First-principles data

crystal & system & theory & remark & result \\
\hline
unsupported (001) nanosheet comprising 8 cationic layers of orthorhombic Pbcn-ZrO2 & Miller indices referred to a 5.0 × 5.6 × 5.2 Å cell, clean surface & HSE06 on r2SCAN+rVV10 geometries & not checked against measurements; the Pbcn crystal isn't quite a minimum; the film left that phase as it relaxed, and what it became depends on the search & surface excess energy per unit area relative to the parent crystal, averaged over both sides 1.474 J m⁻²; energy above the bulk monoclinic (P21/c) polymorph 436.8 meV per cation; absolute vacuum-level difference between the two surfaces 0.00 eV \\
freestanding (001)-oriented HfO2 thin film 2 cation layers thick, cut from the ferroelectric orthorhombic Pca2_1 phase & bulk polarization along c, both surfaces with 2 H2O adsorbed apiece per 26 Å² cell, surface polarity assigned as cleaved & one-shot HSE06 on r2SCAN+rVV10 orbitals and geometries & not checked against measurements; the film left that phase as it relaxed, and what it became depends on the search & slab energy in excess of the bulk crystal and free H2O at 0 K, divided by the total area of both surfaces -0.116 J m⁻²; excess energy over the bulk monoclinic (P21/c) polymorph and free H2O molecules at 0 K -22.6 meV per cation \\
free-standing (100) slab of tetragonal (P42/nmc) Hf0.5Zr0.5O2 with 6 cation layers & indices based on a 3.6 × 3.6 × 5.2 Å unit cell, layered Hf/Zr ordering, bare surfaces & LDA on r2SCAN+rVV10 geometries & not checked against measurements; the film left that phase as it relaxed, and what it became depends on the search & surface excess energy per unit area relative to the parent crystal, averaged over both sides 1.426 J m⁻²; energy above the bulk monoclinic (P21/c) polymorph 634.9 meV per cation; absolute vacuum-level difference between the two surfaces 0.00 eV \\
self-standing TiO2(100) film of 2 cationic layers derived from the bulk brookite structure & Miller indices referred to a 9.2 × 5.4 × 5.1 Å cell, clean surface & r2SCAN on r2SCAN+rVV10 geometries & not checked against measurements; the film left that phase as it relaxed, and what it became depends on the search & surface excess energy per unit area relative to the parent crystal, averaged over both sides 0.805 J m⁻²; absolute vacuum-level difference between the two surfaces 0.00 eV \\
substrate-free film of 2 cation layers cut parallel to (10-10) from a wurtzite-type GaN crystal (P63mc) & pristine surface & HSE06 on r2SCAN+rVV10 geometries & not checked against measurements; the film left that phase as it relaxed, and what it became depends on the search & surface excess energy per unit area relative to the parent crystal, averaged over both sides 1.521 J m⁻²; energy relative to bulk wurtzite (P63mc) 784.4 meV per cation; absolute vacuum-level difference between the two surfaces 0.00 eV \\